First-principles data

## ScAlSe3 (No. 62), NSP calculation
r2SCAN+rVV10 results
volume per atom: 24 Å^3/atom

## Zr2Cr3Si5 (No. 15), NSP calculation
r²SCAN results
volume per atom: 14 Å^3/atom

## MnFe2Co2 (No. 166)
r²SCAN results
volume per atom: 12 Å^3/atom

## Au2SbI (No. 164)
r2SCAN+rVV10 results
volume per atom: 31 Å^3/atom

## SrLaFeRuO6 (P21)
r²SCAN results
volume per atom: 12 Å^3/atom

## ZrCo2Zn (No. 225)
r²SCAN results
volume per atom: 14 Å^3/atom

## Mg2HfV (No. 129)
r²SCAN results
volume per atom: 20 Å^3/atom

## Ag2RuSiSe5 (No. 2), NSP calculation
r2SCAN+rVV10 results
volume per atom: 21 Å^3/atom

## La2PNSe4 (No. 4)
r2SCAN+rVV10 results
volume per atom: 24 Å^3/atom

## Pd3Hg5Te (I-4m2)
r2SCAN+rVV10 results
volume per atom: 22 Å^3/atom

## Th2ReOs7B8 (No. 1)
r²SCAN results
volume per atom: 13 Å^3/atom

## CrNiC (C2/m)
r²SCAN results
volume per atom: 9 Å^3/atom

## BaIn2ZrSe6 (No. 11)
r²SCAN results
volume per atom: 28 Å^3/atom

## ZnFe2GeN4 (No. 7)
r²SCAN results
volume per atom: 11 Å^3/atom

## TiGe2O4 (P42/mbc)
r2SCAN+U results
volume per atom: 14 Å^3/atom

## SrCrTiO6 (No. 2)
r²SCAN results
volume per atom: 14 Å^3/atom